r2SCAN meta-GGA run on rhombohedral BaSr2Cu (R3m), hafnium at the strontium position (Hf_Sr) (site 1 of 2), 1 of 14 replaced finished: avg. dopant–NN distance (3 neighbors) = 2.585 Å, volume change per atom = -3.494 %